T2-MgAl2C2, (11-20) plane strained biaxially by -0.8%; PBEsol on HSE06 bands + spin-orbit coupling; electron mobility averaged over all directions at 300 K: 247.8 cm2/V·s; electron mobility at 300 K averaged over directions in the strained plane: 212.9 cm2/V·s; electron mobility perpendicular to the strained plane at 300 K: 317.5 cm2/V·s; hole mobility at 300 K averaged over x, y and z: 60.18 cm2/V·s; μh (strain-plane average, 300 K): 79.62 cm2/V·s; μp normal to the strained plane at 300 K: 21.29 cm2/V·s
Cd2SSe (P-4m2), -0.8% biaxial strain in the (001) plane; PBEsol on HSE06 bands + spin-orbit coupling; electron mobility averaged over all directions at 300 K: 538.7 cm2/V·s; electron mobility at 300 K averaged over directions in the strained plane: 544.6 cm2/V·s; electron mobility perpendicular to the strained plane at 300 K: 527.0 cm2/V·s; hole mobility at 300 K averaged over x, y and z: 49.51 cm2/V·s; μh (strain-plane average, 300 K): 55.59 cm2/V·s; μp normal to the strained plane at 300 K: 37.35 cm2/V·s
2H-carborundum (No. 186), (11-20) plane strained biaxially by -1.6%; PBEsol on HSE06 bands + spin-orbit coupling; electron mobility averaged over all directions at 300 K: 1543 cm2/V·s; electron mobility at 300 K averaged over directions in the strained plane: 1651 cm2/V·s; electron mobility perpendicular to the strained plane at 300 K: 1329 cm2/V·s; hole mobility at 300 K averaged over x, y and z: 263.9 cm2/V·s; μh (strain-plane average, 300 K): 323.1 cm2/V·s; μp normal to the strained plane at 300 K: 145.4 cm2/V·s; vs experimental value: SiC (4H, P63mc): hole mobility 0.012 m²/(V s) (300 K, undoped); unstrained SiC (phase not stated): electron mobility 400 cm²/(V s)
GaBP2 (No. 156), (0001) plane strained biaxially by +2%; PBEsol on HSE06 bands + spin-orbit coupling; electron mobility averaged over all directions at 300 K: 213.2 cm2/V·s; electron mobility at 300 K averaged over directions in the strained plane: 232.2 cm2/V·s; electron mobility perpendicular to the strained plane at 300 K: 175.2 cm2/V·s; hole mobility at 300 K averaged over x, y and z: 510.3 cm2/V·s; μh (strain-plane average, 300 K): 584.6 cm2/V·s; μp normal to the strained plane at 300 K: 361.7 cm2/V·s